Simulation summary

Zr2Sn3S5Se5 (space group P3m1), Br substituting for Se (site 5 of 5), 1 in 15 by PET-OMat-S+D3(BJ) (machine-learned potential) → substitution energy E_sub -0.66 eV
beta′-Mg₉Si₅, Mn-on-Si substitution (site 3 of 3), 1 of 10 replaced by TM (remark: doubtful: it includes the strain energy of another functional's geometry) → substitution energy E_sub 2.47 eV
Zr₃Zn₄Se (space group I4/mcm), Fe-on-Zn substitution, 1 of 16 replaced by PET-OMat-S (machine-learned potential) → substitution energy E_sub 0.85 eV
LaAuGe (space group P-6m2), In substituting for Ge, 1 in 12 by r2SCAN → substitution energy E_sub 0.65 eV
Nb₄O₅ (space group P4₂/nmc), Bi-on-Nb substitution, 1 of 16 replaced by optPBE-vdW (remark: doubtful: it includes the strain energy of another functional's geometry) → substitution energy E_sub 4.60 eV
Sc₂Ni₉Ga (space group P4/mmm), Fe-on-Ni substitution (site 3 of 4), 1 of 36 replaced by r2SCAN → substitution energy E_sub 0.67 eV
Y4Ag3Zn (space group P4/mmm), Sn substituting for Zn, 1 in 4 by r²SCAN+SOC (remark: doubtful: it includes the strain energy of another functional's geometry) → substitution energy E_sub -0.73 eV
Ta₄MoSe₁₀ (space group Cm), Sb-on-Ta substitution (site 3 of 4), 1 of 12 replaced by PET-OMAD-S (machine-learned potential) (remark: doubtful: it includes the strain energy of another functional's geometry) → substitution energy E_sub 3.73 eV